Computed values

ordered Sn0.25Ge0.25Si0.5O2 (Imm2) by SevenNet-l3i5 (machine-learned potential) → minimum optical phonon frequency ω_min at the Γ point (imaginary modes negative) -132.2 1/cm
half-Heusler LuNiBi, -0.5% biaxial strain in the (001) plane by DFT-PBE → minimum optical phonon frequency ω_min at the Γ point (imaginary modes negative) 122.8 1/cm